DFT results

DFT-HSE06 gives an O vacancy with added H near the interface of amorphous HfO2 on amorphous InGaZn4O7 (1.0 Å into the amorphous HfO2 from interface 1) (remark: one site in one model; one charge is only metastable; the passivant doesn't stay bonded at the defect; includes a wider rearrangement of the stack; its depth differs with its charge; this method missed its lab check) a (+3/+1) charge transition level above the VBM of amorphous InGaZn4O7 of 2.88 eV.